DFT results

At the PBEsol level, In substituting for Sn in PbSnSSe (R3m) (1 in 7) shows a calculated energy of the lowest unoccupied state relative to the highest occupied state of 0.000 eV.